Calculated properties

SiC [P6_3mc, No. 186], Ni_i at the 90° Si-core Shockley partial in the basal plane, 4H polytype, Burgers vector 1/3⟨1-100⟩, line along ⟨11-20⟩, glide plane (0001), core structure: glide set, with the single-period reconstruction, one defect per 12.3 Å of line | r²SCAN (remark: not checked against measurements) | Fermi level above the bulk VBM at which the defect at the core changes between charge states +2 and +1: 0.76 eV | Fermi level above the bulk VBM at which the defect at the core changes between charge states +1 and 0: 0.88 eV | Fermi level above the bulk VBM at which the defect at the core changes between charge states 0 and -1: 1.78 eV | charge transition level ε(+1/0) in the bulk, relative to the VBM: 0.23 eV